Simulation summary

formula & symmetry & system & theory & result \\
\hline
ordered Sc$_2$Hf$_{0.5}$Zr$_{0.5}$N$_2$ & C2/m, monoclinic & - & HSE06 hybrid DFT & theoretical band gap E$_g$ 0.00 eV \\
YTlSSe & P$\bar{6}$m2, hexagonal & - & MS-PBEl & average volume per atom 28.2 A^3/atom \\
PbGe$_2$Br$_6$ & C2/m, monoclinic & - & PET-MAD-S 1.6 (machine-learned potential) & incompressibility 3 GPa \\
Sr$_2$SeF$_2$ & I4/mmm, tetragonal & - & PBEsol+D4+SOC & lowest Γ-point phonon frequency excluding acoustic modes (imaginary reported as negative) 95.50 cm^-1 \\
ordered Sc$_{1.5}$Al$_{1.5}$NO$_3$ & C2/m, monoclinic & - & MACE-MPA-0 (machine-learned potential) & formation energy -2.77 eV atom⁻¹ \\
ordered In$_{0.25}$Al$_{0.75}$Sb & I$\bar{4}$2m, tetragonal & +1% biaxial strain in the (100) plane & PET-OMAD-S (machine-learned potential) & energy relative to the unstrained structure 1.284 meV per atom; mean in-plane stress σ$_∥$ (positive = tensile) 0.673 GPa \\
Al3P2As & I-4m2 & - & DFT-LDA & average volume per atom 20.9 A^3/atom \\
HfNi$_2$Si$_2$ & Fmmm, orthorhombic & - & DFT (PBEsol) & average volume per atom 13.2 A^3/atom \\